Crystal; System; Functional; Remark; Result
melt-quenched amorphous TiO2; oxygen-site bromine (BrO), ⟨…⟩ over sites; HSE; "this method failed its lab check; a learned potential made the glass; only 2 of 6 sites gave a value"; Hubbard correlation energy U_eff of the center with charge 0 0.19 eV
melt-quenched amorphous tin aluminum gallium oxide (Sn0.73Al0.15Ga0.12O1.865); -; r²SCAN with HSE06's shift; a learned potential made the glass; refractive index at 633 nm 2.026
melt-quenched amorphous hafnium magnesium aluminum oxide (Hf0.74Mg0.19Al0.07O1.775); -; r²SCAN+rVV10; a learned potential made the glass; "high-frequency relative permittivity (ε∞) 4.09; ε_static 18.0"
melt-quenched amorphous aluminum tantalum hafnium lanthanum oxide (Al0.81Ta0.07Hf0.06La0.06O1.6); -; r²SCAN+rVV10; a learned potential made the glass; "Cahill-Pohl minimum thermal conductivity at 300 K 1.2 W/(m·K); glass-limit thermal conductivity from Cahill's formula for T ≫ ΘD 1.5 W/(m·K); longitudinal sound speed cL 6.59 km s⁻¹; S-wave velocity 3.63 km s⁻¹"